DFT results

ScInAl2N4 (space group C2/m, monoclinic) was studied in PET-OMat-S (machine-learned potential) (remark: without LO-TO splitting), where its top optical phonon equals 631 cm⁻¹.
CoNiAl2 (space group P2_1/m, monoclinic) was studied in PET-OMat-S (machine-learned potential) (remark: without LO-TO splitting), where its top optical phonon equals 371 cm⁻¹.
Cd3HfRh8 (space group P3m1, trigonal) was studied in MACE-MPA-0 (machine-learned potential) (remark: without LO-TO splitting), where its top optical phonon equals 277 cm⁻¹.
Within GGA-PBEsol, CaZnSSe (space group R3m) (remark: without LO-TO splitting) is found to have a top optical phonon of 303 cm⁻¹.
Rb2AgCl (space group Cmcm, orthorhombic) was studied in GGA-PBEsol (remark: without LO-TO splitting), where its top optical phonon equals 146 cm⁻¹.
Within r²SCAN, Hg3SeTe2 (space group I-4m2, tetragonal) (remark: without LO-TO splitting) is found to have a top optical phonon of 147 cm⁻¹.
Within r²SCAN, UAl3 (space group Pm-3m, cubic) (+2.25% axial strain along [001] at fixed cross-section) (remark: not the ground state; doubtful; without LO-TO splitting) is found to have a top optical phonon of 263 cm⁻¹.
Fe5Ga (space group P4/mmm, tetragonal) was studied in GGA-PBEsol (remark: without LO-TO splitting), where its top optical phonon equals 287 cm⁻¹.
Within PET-OMat-S (machine-learned potential), V4Zr (space group I4/m, tetragonal) (remark: without LO-TO splitting) is found to have a top optical phonon of 222 cm⁻¹.
Within MACE-MPA-0 (machine-learned potential), AgCuCdSiS4 (space group I-4) (remark: without LO-TO splitting) is found to have a top optical phonon of 459 cm⁻¹.
Pb2Sn2SeS3 (space group Cmmm) was studied in GGA-PBEsol (remark: without LO-TO splitting), where its top optical phonon equals 234 cm⁻¹.
Within GGA-PBEsol, Hf4MoIr3 (space group I4/mmm, tetragonal) (remark: without LO-TO splitting) is found to have a top optical phonon of 219 cm⁻¹.
AgGaGeSe4 (space group I-4) was studied in r²SCAN (remark: without LO-TO splitting), where its top optical phonon equals 275 cm⁻¹.
Within PET-OMat-S (machine-learned potential), CsZn2I5 (space group C2) (remark: without LO-TO splitting) is found to have a top optical phonon of 197 cm⁻¹.
Within MACE-MPA-0 (machine-learned potential), Sr2RhCoN (space group P4/mmm, tetragonal) (remark: without LO-TO splitting) is found to have a top optical phonon of 587 cm⁻¹.
Within EAM (force field), Cu13Co2 (space group C2/m, monoclinic) (remark: without LO-TO splitting) is found to have a top optical phonon of 268 cm⁻¹.